Computed values

amorphous InGaZnO4, O atom (of a hydroxyl; neighbours Zn at 1.95 Å (which has 4 O), Zn at 2.17 Å (4 O), In at 2.27 Å (6 O); H at 0.972 Å; 0.97 Å from the defect) at interstitial H (charge -1; as a hydroxyl; nearest metals Zn at 2.3 Å, In at 2.4 Å, Zn at 2.4 Å, Zn at 2.5 Å and Zn at 2.8 Å) | DFT (r2SCAN) (remark: such values missed their lab check; a learned potential made the glass; it may ionize in a larger cell; metals trap two of the electrons, and in HSE06 such forms are almost never as stable as charge +1; includes a lasting rearrangement of the glass) | electric quadrupole coupling constant C_Q of the O-17 nucleus -5.32 MHz | EFG asymmetry parameter η 0.36